Calculated properties

Calculations on an O1-nickel(IV) oxide(0001) slab (P-3m1) (O-terminated, with Ni beneath, from the bulk band edges) with r2SCAN+U+rVV10 yield an ionization potential of 8.73 eV.
With r²SCAN, we obtain for the (20-1) surface of Ag2Al2SeS3 (C2) (ending in S over Al, from the bulk band edges) an ionization potential of 6.37 eV.
Calculations on the (102) surface of ScAsS (Pnma) (ending in As over S, from the bulk band edges) with r²SCAN yield an ionization potential of 5.72 eV.
With HSE, we obtain for a NaCl-type strontium monotelluride(210) slab (terminated by a half-occupied layer of SrTe, with SrTe beneath, from the bulk band edges) an ionization potential of 4.92 eV.
With r²SCAN, we obtain for a Sr4GaCN5(001) slab (P21/c) (terminated by 2 Sr, with N beneath, from the bulk band edges) an ionization potential of 1.96 eV.
With r2SCAN+rVV10, we obtain for the (100) surface of Ba2HfTe2S2 (I4/mmm) (ending in Ba2HfTe2S2 over Ba2HfTe2S2, from the bulk band edges) an ionization potential of 4.66 eV.
Calculations on a ZnCaO2(100) slab (Pna21) (CaO-terminated, with Zn beneath, from the bulk band edges) with r²SCAN yield an ionization potential of 4.64 eV.
Calculations on an olivine MgLiAsO4(010) slab (terminated by a half-occupied layer of Li, with O beneath, from the bulk band edges) with r²SCAN yield an ionization potential of 7.37 eV.
With r²SCAN, we obtain for the (111) surface of KNaMoO2F4 (P4/nmm) (ending in O over MoF3, from the bulk band edges) an ionization potential of 7.16 eV.
Calculations on an ordered Mg0.5Zn0.5S(10-10) slab (P3m1) (MgS-terminated, with ZnS beneath, from the bulk band edges) with r²SCAN yield an ionization potential of 5.98 eV.
Calculations on the (10-12) surface of CaPtF6 (P-31c) (ending in 2 F over 2 F, from the bulk band edges) with r²SCAN yield an ionization potential of 8.64 eV.
With r2SCAN+U, we obtain for a PtMn2Ba3O9(10-11) slab (R-3m) (Ba-terminated, with O beneath, from the bulk band edges) an ionization potential of 4.83 eV.
Calculations on a BiAlB2O6(001) slab (C2) (terminated by a half-occupied layer of Bi, with O beneath, from the bulk band edges) with r²SCAN yield an ionization potential of 5.70 eV.
Calculations on the (010) surface of BaSrMgAsP (Cmc21) (ending in Ba over P, from the bulk band edges) with r2SCAN+rVV10 yield an ionization potential of 2.74 eV.
Calculations on a GaCoLa3S7(10-10) slab (P63) (terminated by a half-occupied layer of Co, with S, S, LaS, LaS, GaS, La, S, S, S, S, La, GaS, LaS, LaS, S, S and 2 Co beneath, from the bulk band edges) with r²SCAN yield an ionization potential of 5.44 eV.
With r²SCAN, we obtain for a Sc5Cu5O13(211) slab (P1) (O-terminated, with O and 3 O beneath, from the bulk band edges) an ionization potential of 5.39 eV.
Calculations on a Ga2GeS(101) slab (I-42d) (terminated by a half-occupied layer of Ga, with S, Ga and Ge beneath, from the bulk band edges) with r²SCAN yield an ionization potential of 5.03 eV.
Calculations on a SnVO5P(001) slab (P-1) (terminated by a half-occupied layer of SnO, with O beneath, from the bulk band edges) with r2SCAN+U yield an ionization potential of 5.11 eV.
With r²SCAN, we obtain for a (001)-oriented surface of lanthanum aluminum oxide (LaAlO3) (Imma) (terminated by a half-occupied layer of O, with O beneath, from the bulk band edges) an ionization potential of 6.80 eV.
With HSE, we obtain for a Ga3BN4(010) slab (Cm) (Ga3BN4-terminated, with Ga3BN4 beneath, from the bulk band edges) an ionization potential of 5.88 eV.
With r2SCAN+rVV10, we obtain for an AlAgTeS(011) slab (I212121) (Ag-terminated, with Te beneath, from the bulk band edges) an ionization potential of 5.44 eV.
With HSE, we obtain for a cubic boron monophosphide(110) slab (BP-terminated, with BP beneath, from the bulk band edges) an ionization potential of 5.99 eV.
With HSE, we obtain for the (001) surface of Li2O (Pnma) (ending in Li over O, from the bulk band edges) an ionization potential of 4.55 eV.
With r²SCAN, we obtain for the (01-18) surface of GaAlAsP (R3m) (ending in GaAlAsP over GaAlAsP, from the bulk band edges) an ionization potential of 5.51 eV.
With HSE, we obtain for a Ti2La2SiO9(11-2) slab (C2/m) (O-terminated, with O and 2 O beneath, from the bulk band edges) an ionization potential of 7.46 eV.
With HSE, we obtain for a SrKPS4(100) slab (Pnma) (K-terminated, with S beneath, from the bulk band edges) an ionization potential of 5.05 eV.
With r²SCAN, we obtain for a (001)-oriented surface of yttrium molybdate (Y2Mo3O12) (Pba2) (O-terminated, with Mo and 2 O beneath, from the bulk band edges) an ionization potential of 9.07 eV.
Calculations on a (10-10)-oriented surface of barium titanium oxide (BaTiO3) (P63/mmc) (terminated by a half-occupied layer of Ba2O2, with 2 O beneath, from the bulk band edges) with r²SCAN yield an ionization potential of 4.35 eV.
Calculations on the (100) surface of Be2TeSe (P-4m2) (ending in BeSe over BeTe, from the bulk band edges) with r²SCAN yield an ionization potential of 5.46 eV.
Calculations on a Ca3SiO(110) slab (Pm-3m) (terminated by a half-occupied layer of Ca, with CaSiO beneath, from the bulk band edges) with HSE (remark: The ionisation energy lies outside the usual range, so it may be wrong) yield an ionization potential of 1.65 eV.
With HSE, we obtain for the (011) surface of Na2Cr2O7 (P-1) (ending in O over O and 2 O, from the bulk band edges) an ionization potential of 8.78 eV.
With r2SCAN+rVV10, we obtain for a TbCsS2(10-11) slab (R-3m) (terminated by a half-occupied layer of Cs, with S beneath, from the bulk band edges) (remark: 4f levels left out) an ionization potential of 4.24 eV.